Calculated properties

formula	space group	functional	IP [eV]
rock-salt SnTe(100)	Fm-3m	r2SCAN+rVV10	4.15